First-principles data

Cr5 S8 (space group C2/m), substitutional Se on the S site (Se_{S}) (site 2 of 3), substituted fraction x = 1/16; hybrid DFT (HSE06) (remark: not the ground state); density of states within about 0.4 eV of the Fermi level 0.127 states/eV per atom; spin polarisation near the Fermi level 84.99 %; net spin moment of the cell 28 μB; largest spin moment on one atom 3.026 μB
Ba4 I5 P1 (space group C2/m), (100) slab, 10.1 Å thick film; optB88-vdW; electron affinity 2.69 eV
Al2 In1 Sb3 (space group Cc), (010) slab, 13.3 Å thick film; HISS+SOC; calculated smallest direct gap 1.736 eV
Ga1 Mn2 W1 (space group Fm-3m); DFT (LDA); calculated band gap 0.00 eV
As2 Mg2 Pd3 (space group C2/m); DFT (PBEsol); formation energy -0.55 eV/atom
Ag5 Mg1 Sc4 (space group P4/mmm), neutral Mg on the Sc site (Mg_{Sc}) (site 2 of 2), supercell of 40 atoms; DFT (PBEsol); density of states within about 0.4 eV of the Fermi level 0.819 states/eV per atom
Al1 Cr3 Mn2 Se8 (space group R-3m), substitutional S on the Se site (S_{Se}) (next to 3 Cr and 1 Mn), substituted fraction x = 1/16; HSE12; calculated widest gap near the Fermi level 1.488 eV; calculated gap between filled and empty levels 1.488 eV; net spin moment of the cell 38 μB; largest spin moment on one atom 4.547 μB
O6 Ti2 V1 (space group Pnnm); HSE12s; magnetic moment 0.11 μB/atom
As1 Be1 H1 Sr1 (space group P3m1); hybrid DFT (HSE06); calculated smallest direct gap 3.081 eV
Ir3 Si1 (space group I4/mcm), substitutional Cd on the Ir site (Cd_{Ir}) (12-fold site), with 16.7% cadmium; HSE12s; density of states within about 0.4 eV of the Fermi level 0.386 states/eV per atom
Ge1 N4 Si2 (space group P21/m); DFT (PBEsol); lattice constant a 7.742 Å; lattice constant b 2.965 Å; lattice constant c 7.772 Å; density 3.959 g/cm³; mean distance to the nearest neighbour 1.749 Å; β of the conventional cell 119.6 °
Fe2 Ge7 Y3 (space group P2/m), substitutional Sb on the Ge site (Sb_{Ge}) (site 4 of 4), substituted fraction x = 1/14; r²SCAN+rVV10; substitution energy 0.43 eV
InWO4F (space group C2/m), P substituting for O (site 1 of 3), 1 in 16; N12-SX; calculated widest gap near the Fermi level 1.875 eV; calculated gap between filled and empty levels 1.875 eV; net spin moment of the cell 1 μB; largest spin moment on one atom 0.355 μB
Ag1 Cd1 Cu1 Ge1 S1 Te3 (space group P1); MACE-MPA-0 (machine-learned potential); energy of mixing from Cu2CdGeSTe3 and Ag2CdGeSTe3 in the Cm structure -1.156 meV/atom
Al1 N2 Sc1 (space group C2/m), substitutional C on the N site (C_{N}) (site 1 of 4), substituted fraction x = 1/16; DFT (LDA) (remark: doubtful: it includes the strain energy of another functional's geometry); substitution energy 4.70 eV
Cr6 Ge6 Sc1 (space group P6/mmm), (10-11) slab, 7.6 Å thick film; DFT (LDA) (remark: doubtful); spin polarisation near the Fermi level -0.69 %; largest spin moment on one atom 2.329 μB
Ge1 Ni1 V1 (space group Pnma), (001) slab, 14.0 Å thick film; LDA (VWN); density of states within about 0.2 eV of the Fermi level 0.875 states/eV per atom
K2 O2 Zn1 (space group Ibam); vdW-DF3-opt2; calculated widest gap near the Fermi level 2.080 eV; calculated gap between filled and empty levels 2.080 eV
Y2Ni4AlSi3 (space group C222), Bi substituting for Si (4-fold site), 1 in 9; DFT (PBEsol); substitution energy 1.90 eV
Ag1 Mn1 S4 Ti1 (space group Imma), neutral Mn self-interstitial (Mn_{i}), 28-atom supercell, referenced to the pure elements; hybrid DFT (HSE06) (remark: doubtful: it includes the strain energy of another functional's geometry); formation energy -0.89 eV
As2 Hf6 V1 (space group P-62m); PBEsol+DMFT; largest lasting moment of a d shell in the paramagnet 0.244 μB; largest instantaneous moment of a d shell 1.878 μB; mass enhancement of the quasiparticles 1.061
Ag2 S3 Te1 Y2 (space group Cm); DFT (r2SCAN); density 5.408 g/cm³; mean distance to the nearest neighbour 2.686 Å; lattice constant a 9.856 Å; lattice constant b 9.152 Å; lattice constant c 4.205 Å; β of the conventional cell 91.94 °
Sr2Pt2In (space group C2/c), (100) surface, 5.0 Å film; AM05; calculated band gap 0.00 eV
Al4 La2 Si1 Sn3 (space group Amm2); DFT (r2SCAN); formation energy -0.27 eV/atom